First-principles data

the elementary reaction Ru(acac)3(ads) → Ru(CH3C(O)CHC(CH2)O)(acac)2(ads) + H(ads) on the Ru(10-11) surface (acac: acetylacetonate) was studied in RPBE//rev-vdW-DF2 (remark: the barrier may be far too high, as the path may not begin at the reactant's lowest pose), where its transition-state energy referenced to the vapour-phase reactant equals -0.42 eV.
Within rev-vdW-DF2, Si2H6* → SiH3SiH2* + H* on Mo(110) already carrying 5.3 × 10¹⁴ Cl adatoms/cm² (1.12 nm² cell) (remark: this method missed its lab check on clean surfaces' barriers) is found to have a transition-state energy referenced to the vapour-phase reactant of -2.62 eV.